Calculations on a single Al adatom at a B step (with a triangular microfacet), with Mg in every second site of its edge, of Al(111) with PBEsol (remark: the same calculation in r2SCAN+rVV10 missed its lab check on barriers; the added element's arrangement is assumed) yield an upper-terrace diffusion barrier (hopping) of 0.076 eV, an edge-diffusion activation barrier at the lower step edge (hop mechanism) of 0.488 eV, an E_hop for descent over the step (from the upper edge) of 0.746 eV, an Ehrlich–Schwoebel barrier for hopping (step-descent saddle energy minus terrace saddle energy) of 0.710 eV, an activation energy for step descent via the exchange mechanism, starting at the upper edge of 0.010 eV and a Schwoebel barrier for exchange at the step edge (descent saddle less terrace saddle) of -0.027 eV.
Calculations on a single adatom of Ni at a step of type A (square microfacet) on Ag(111) with PBEsol (remark: the same calculation in r2SCAN+rVV10 missed its lab check on barriers; functionals disagree on its spin) yield an upper-terrace diffusion barrier (hopping) of 0.083 eV, an edge-diffusion activation barrier at the lower step edge (hop mechanism) of 0.558 eV, an E_hop for descent over the step (from the upper edge) of 0.729 eV, an Ehrlich–Schwoebel barrier for hopping (step-descent saddle energy minus terrace saddle energy) of 0.634 eV, an activation energy for step descent via the exchange mechanism, starting at the upper edge of 0.207 eV and a Schwoebel barrier for exchange at the step edge (descent saddle less terrace saddle) of 0.112 eV.
With PBEsol, we obtain for a single adatom of W at a step of type A (square microfacet) on Os(0001) (remark: the same calculation in r2SCAN+rVV10 missed its lab check on barriers) an upper-terrace diffusion barrier (hopping) of 0.747 eV, an edge-diffusion activation barrier at the lower step edge (hop mechanism) of 1.573 eV, an E_hop for descent over the step (from the upper edge) of 1.435 eV, an Ehrlich–Schwoebel barrier for hopping (step-descent saddle energy minus terrace saddle energy) of 0.668 eV, an activation energy for step descent via the exchange mechanism, starting at the upper edge of 1.028 eV and a Schwoebel barrier for exchange at the step edge (descent saddle less terrace saddle) of 0.261 eV.